{"compound": "trigonal Cd5HgS3Se3", "space_group": "P3m1", "system": "neutral Se-site vacancy (V_Se) (next to 3 Cd and 1 Hg), 48-atom cell, from the pure elements", "method": "PET-OMAD-S (machine-learned potential)", "formation energy [eV]": 1.9}
{"compound": "tetragonal Ag4Zn3", "space_group": "I4/mmm", "system": "neutral Zn-site vacancy (V_Zn) (next to 8 Ag and 4 Zn), 35-atom cell, Zn-rich", "method": "r²SCAN", "remark": "doubtful", "formation energy [eV]": 0.5}
{"compound": "Sn4Si4CGe7", "space_group": "Pm", "system": "neutral Ge vacancy (site 2 of 7), 32-atom cell, from the pure elements", "method": "LDA", "remark": "doubtful: it includes the strain energy of another functional's geometry", "formation energy [eV]": 2.8}
{"compound": "monoclinic InLa3O3", "space_group": "C2/m", "system": "neutral In-site vacancy (V_In), 28-atom cell, from the pure elements", "method": "r²SCAN", "formation energy [eV]": 1.9}
{"compound": "tetragonal La3Pd12Ti", "space_group": "P4/mmm", "system": "neutral Pd-site vacancy (V_Pd) (site 3 of 5), 32-atom cell, from the pure elements", "method": "r²SCAN", "formation energy [eV]": 1.4}
{"compound": "beta-CO2Rb", "system": "neutral O-site vacancy (V_O) (site 1 of 2), 32-atom cell, from the pure elements", "method": "r²SCAN", "formation energy [eV]": 5.2}
{"compound": "triclinic ordered TiV4Ge0.5Si2.5", "space_group": "P1", "system": "neutral H interstitial (H_i), 32-atom cell, from the pure elements", "method": "PET-OMat-S (machine-learned potential)", "formation energy [eV]": -0.3}
{"compound": "trigonal ordered ZnSe0.125Te0.875", "space_group": "P3m1", "system": "neutral Te-site vacancy (V_Te) (site 4 of 7), 48-atom cell, from the pure elements", "method": "r²SCAN", "formation energy [eV]": 3.6}
{"compound": "Ba3ZrCr2O9", "space_group": "P-3m1", "system": "neutral Li interstitial, 30-atom cell, from the pure elements", "method": "HSE06", "remark": "doubtful: it includes the strain energy of another functional's geometry", "formation energy [eV]": -1.0}
{"compound": "orthorhombic Fe2O5Zr", "space_group": "Cmcm", "system": "neutral O-site vacancy (V_O) (next to 2 Fe and 1 Zr), 48-atom cell, from the pure elements", "method": "PBEsol", "remark": "doubtful", "formation energy [eV]": 3.4}
{"compound": "monoclinic Cu4La3Zn7", "space_group": "C2/m", "system": "neutral La-on-Cu antisite defect (La_Cu) (9-fold site), 28-atom cell, from the pure elements", "method": "MACE-MPA-0 (machine-learned potential)", "formation energy [eV]": 0.9}
{"compound": "tetragonal BiPd12Zn3", "space_group": "P4/mmm", "system": "neutral Zn-site vacancy (V_Zn) (site 1 of 2), 32-atom cell, from the pure elements", "method": "r2SCAN+SOC", "remark": "doubtful: it includes the strain energy of another functional's geometry", "formation energy [eV]": 2.4}
{"compound": "Mo2Al", "space_group": "P-3m1", "system": "neutral Mo vacancy, 27-atom cell, Al-rich", "method": "r2SCAN+SOC", "formation energy [eV]": 2.0}
{"compound": "rhombohedral Ca2In3Rh", "space_group": "R-3m", "system": "neutral Ca-on-Rh antisite defect (Ca_Rh), 24-atom cell, from the pure elements", "method": "optB88-vdW", "remark": "doubtful: it includes the strain energy of another functional's geometry", "formation energy [eV]": 0.6}
{"compound": "trigonal Mg3MnN3", "space_group": "P-3", "system": "neutral Mg self-interstitial (Mg_i), 42-atom cell, from the pure elements", "method": "HSE06", "remark": "doubtful: it includes the strain energy of another functional's geometry", "formation energy [eV]": 2.3}
{"compound": "orthorhombic LaN2OTa", "space_group": "Pbcm", "system": "neutral La-site vacancy (V_La), 40-atom cell, from the pure elements", "method": "SevenNet-0 (machine-learned potential)", "formation energy [eV]": 6.9}
{"compound": "triclinic Cu5GePt4", "space_group": "P-1", "system": "neutral Pt-site vacancy (V_Pt) (next to 7 Cu, 2 Ge and 3 Pt), 30-atom cell, from the pure elements", "method": "optB88-vdW", "remark": "doubtful: it includes the strain energy of another functional's geometry", "formation energy [eV]": 0.8}
{"compound": "orthorhombic Sc3Te4", "space_group": "Pbam", "system": "neutral Sc-site vacancy (V_Sc) (site 2 of 2), 28-atom cell, Sc-rich", "method": "PET-OMAD-S (machine-learned potential)", "formation energy [eV]": 2.5}
{"compound": "orthorhombic Mg3Pb5S8", "space_group": "Amm2", "system": "neutral S-site vacancy (V_S) (site 6 of 6), 32-atom cell, from the pure elements", "method": "PBEsol", "formation energy [eV]": 2.5}
{"compound": "Ti3GeO8", "space_group": "P-4m2", "system": "neutral Ge vacancy, 48-atom cell, from the pure elements", "method": "r2SCAN+D3(BJ)", "formation energy [eV]": 12.1}
{"compound": "trigonal Au2In3PtY3", "space_group": "P31m", "system": "neutral H interstitial (H_i), 27-atom cell, from the pure elements", "method": "PBEsol", "formation energy [eV]": -0.4}
{"compound": "rhombohedral ordered PbSnS0.5Se1.5", "space_group": "R-3m", "system": "neutral Sn-site vacancy (V_Sn), 32-atom cell, from the pure elements", "method": "r²SCAN", "formation energy [eV]": 0.9}
{"compound": "monoclinic Co12MoNbTa2", "space_group": "C2", "system": "neutral Ta-site vacancy (V_Ta), 32-atom cell, from the pure elements", "method": "MACE-MPA-0 (machine-learned potential)", "formation energy [eV]": 3.9}
{"compound": "rhombohedral CdCl6Sn", "space_group": "R-3", "system": "neutral Cd self-interstitial (Cd_i), 32-atom cell, from the pure elements", "method": "LAK", "remark": "doubtful: it includes the strain energy of another functional's geometry", "formation energy [eV]": -0.5}
{"compound": "orthorhombic AuBa2Cu", "space_group": "Amm2", "system": "neutral Au-site vacancy (V_Au), 24-atom cell, from the pure elements", "method": "PBEsol", "formation energy [eV]": 1.7}
{"compound": "Cd2Zn5Te7", "space_group": "R3m", "system": "neutral Te vacancy (site 2 of 7), 42-atom cell, from the pure elements", "method": "r²SCAN", "formation energy [eV]": 3.3}
{"compound": "BaSrCoWO6", "space_group": "F-43m", "system": "neutral W vacancy, 40-atom cell, from the pure elements", "method": "PBEsol", "remark": "not the ground state", "formation energy [eV]": 7.3}
{"compound": "Pt5SSe9", "space_group": "P3m1", "system": "neutral Se vacancy (site 2 of 9), 60-atom cell, from the pure elements", "method": "r2SCAN+D3(BJ)", "formation energy [eV]": 2.0}
{"compound": "monoclinic Br2H4MgO2", "space_group": "C2/m", "system": "neutral O self-interstitial (O_i), 27-atom cell, from the pure elements", "method": "HSE06", "remark": "doubtful: it includes the strain energy of another functional's geometry", "formation energy [eV]": 1.0}
{"compound": "rhombohedral Al8InSr5", "space_group": "R-3m", "system": "neutral In-on-Sr antisite defect (In_Sr) (18-fold site), 28-atom cell, from the pure elements", "method": "r2SCAN+D3(BJ)", "formation energy [eV]": 1.4}
{"compound": "trigonal LaMgSn", "space_group": "P31m", "system": "neutral La-site vacancy (V_La), 27-atom cell, from the pure elements", "method": "SevenNet-0 (machine-learned potential)", "formation energy [eV]": 2.1}
{"compound": "tetragonal AsPt5Zr", "space_group": "P4/mmm", "system": "neutral Pt-on-Zr antisite defect (Pt_Zr), 28-atom cell, from the pure elements", "method": "rVV10", "remark": "doubtful: it includes the strain energy of another functional's geometry", "formation energy [eV]": 3.7}